{"compound": "Sn2SiGe3", "space_group": "P3m1, no. 156", "system": "(0001) biaxial strain, ε = +1%", "method": "PBEsol", "lattice constant a [Å]": 4.230, "lattice constant c [Å]": 10.24, "density [g/cm³]": 5.058, "mean distance to the nearest neighbour [Å]": 2.530, "shortest distance from Sn to its first shell of neighbours [Å]": 2.612, "longest distance from Sn to its first shell of neighbours [Å]": 2.653}
{"compound": "TiPtTe4", "space_group": "P2/m, no. 10", "method": "PBE+D3(BJ)", "lattice constant a [Å]": 5.821, "lattice constant b [Å]": 3.918, "lattice constant c [Å]": 6.697, "density [g/cm³]": 8.191, "mean distance to the nearest neighbour [Å]": 2.723, "β of the conventional cell [°]": 90.58}
{"compound": "Ga4N3P", "space_group": "P3m1", "method": "PBE", "lattice constant a [Å]": 3.371, "lattice constant c [Å]": 11.21, "density [g/cm³]": 5.299, "mean distance to the nearest neighbour [Å]": 2.017, "shortest distance from P to its first shell of neighbours [Å]": 2.239, "longest distance from P to its first shell of neighbours [Å]": 2.385}
{"compound": "6H-SiC", "method": "PBEsol", "lattice constant a [Å]": 3.081, "lattice constant c [Å]": 15.12, "density [g/cm³]": 3.216, "mean distance to the nearest neighbour [Å]": 1.886, "shortest distance from Si to another atom [Å]": 1.885, "experiment": "a = 3.08, c = 15.1 Å (α, 298 K), density 3.2 g/cm³ (α (6H))"}
{"compound": "Al2Ga4P3As3", "space_group": "P1, no. 1", "system": "uniaxially strained by -2% along [010]", "method": "r²SCAN", "lattice constant a [Å]": 6.814, "lattice constant b [Å]": 6.680, "lattice constant c [Å]": 6.845, "density [g/cm³]": 4.223, "mean distance to the nearest neighbour [Å]": 2.377, "shortest distance from As to its first shell of neighbours [Å]": 2.409}
{"compound": "cubic BaTiO3", "space_group": "Pm-3m", "method": "PBE", "lattice constant a [Å]": 4.027, "density [g/cm³]": 5.929, "mean distance to the nearest neighbour [Å]": 2.180, "shortest distance from Ti to another atom [Å]": 2.014, "experiment": "a = 4.009 Å (cubic perovskite, above the Curie point), density 6 g/cm³ (cubic perovskite)"}
{"compound": "Co4BC", "space_group": "I422", "system": "no spin", "method": "PBEsol", "lattice constant a [Å]": 4.833, "lattice constant c [Å]": 4.220, "density [g/cm³]": 8.711, "mean distance to the nearest neighbour [Å]": 2.080}
{"compound": "W4TaSi7", "space_group": "Amm2, no. 38", "system": "external pressure of 4 GPa", "method": "r²SCAN", "lattice constant a [Å]": 9.108, "lattice constant b [Å]": 4.574, "lattice constant c [Å]": 7.997, "density [g/cm³]": 11.09, "mean distance to the nearest neighbour [Å]": 2.597, "mean distance from the Ta site to its 10 nearest neighbours [Å]": 2.673}